DFT results

r2SCAN gives Cu₂Al₂SeS₃ [C2, no. 5] a volume of 19.1 Å³ per atom.

HSE06+D3 gives antimony phosphate [P2₁/m, no. 11] a net moment of 0.00 μB per atom.

r2SCAN+rVV10 predicts that AsTe₅ [Cmmm, no. 65] has a net moment of 0.00 μB per atom.

r2SCAN predicts that BaInPb [Pnma] has a bulk modulus of 32 GPa.

r2SCAN predicts that V₈Co [R-3, no. 148] has a density of 6.73 g/cm³, an energy above competing phases of 20 meV/atom, a cohesive energy of 4.73 eV/atom and a states at Fermi level of 1.06 per eV per atom.

r2SCAN predicts that a (001) slab of strontium selenate [I4₁/a, no. 88] has an ionization potential of 7.51 eV.

vdW-DF-cx predicts that SnSb₂Te₃ [P-3m1, no. 164] has a density of 6.63 g/cm³, an energy above competing phases of 28 meV/atom and a states at Fermi level of 0.55 per eV per atom.

r2SCAN gives a (110) slab of Ca₃ZnO [Pm-3m, no. 221] a work function of 2.66 eV.

MS2 gives RbHgSb [P6₃/mmc, no. 194] a net moment of 0.00 μB per atom.

r2SCAN+U gives Ni2ZrO4 [Fd-3m] a calculated band gap of 3.52 eV.

r2SCAN predicts that Ba3P4 [Fdd2] has a shear modulus of 21 GPa and a Young's modulus of 53 GPa.

r2SCAN predicts that CaCo₂Ga₃ [Cmcm, no. 63] has a density of 6.20 g/cm³, an energy above competing phases of 25 meV/atom, a cohesive energy of 3.68 eV/atom and a states at Fermi level of 0.52 per eV per atom.